At the r2SCAN level, CrCo7Rh (space group Imm2) (remark: doubtful) shows a mean bond length at the Co site for 12-fold coordination of 2.528 angstrom.

At the r²SCAN+SOC level, the (1 0 0) surface of BaBiFS$_{2}$ (space group P4/nmm, no. 129) (thickness t = 6.3 Å) (remark: doubtful: this method may have relaxed the cell to another structure than the given one) shows a work function of 4.3 eV.

At the SCAN+rVV10 level, the (1 0 0) surface of IrSiZr (space group Pnma, no. 62) (thickness t = 9.8 Å) shows a work function of 4.9 eV.

According to r2SCAN, the (0 1 0) surface of Ag$_{2}$GeHgSeTe$_{3}$ (space group Cm, no. 8) (thickness t = 13.3 Å) has an ionisation energy of 5.6 eV.